transition-state theory on rev-vdW-DF2//r2SCAN+rVV10 predicts that the reaction O-[C3H9Si]* + HfCpCl3 → O-Hf(C5H5)Cl2* + [C3H9Si]Cl (HfCpCl3 = trichloro(cyclopentadienyl)hafnium) at a full inhibitor layer of (dimethylamino)trimethylsilane (bound by SiMe3(NMe2) + H* → SiC3H9* + C2H7N; 2.5 per nm²) on a-HfO₂ (6.7 OH/nm²) (A = 1.19 nm², P = 10 Pa) (remark: not checked against measurements; one patch of a glass that a learned potential made; with estimated vibrations) has a base-10 logarithm of the per-site net rate in s⁻¹ at 150 °C, assuming no competing reactions of -24.4, a base-10 logarithm of the per-site net rate in s⁻¹ at 250 °C, assuming no competing reactions of -20.3 and a base-10 logarithm of the per-site net rate in s⁻¹ at 350 °C, assuming no competing reactions of -17.6.